Computed values

Q: What does r2SCAN+D3(BJ)-ATM give for Ge at the Mo position in 2H-MoSe₂ [P6₃/mmc] (1 in 8) (remark: doubtful: the moment doesn't fit the electron count, so bands are partly filled on this k-mesh)?
A: The calculated widest gap near the Fermi level is 0.201 eV and the calculated gap between filled and empty levels is 0.000 eV.
When undoped MoSe2 (P63/mmc) is measured, the band gap is 1.1 eV (indirect).

Q: What does PBEsol give for N at the C position (site 2 of 2) in orthorhombic Si₄C₃Ge [Pmm2] (16.7% N)?
A: The density of states within about 0.4 eV of the Fermi level is 0.152 states/eV per atom.

Task: estimate the r2SCAN result for rhombohedral Ti₃AgTe₆ [R-3].
Answer: density of states within about 0.2 eV of the Fermi level 0.542 states/eV per atom

Task: estimate the optB88-vdW result for Ru substituting for Al (site 1 of 3) in TiAl2 [Cmmm] (6.25% Ru).
Answer: density of states within about 0.4 eV of the Fermi level 0.583 states/eV per atom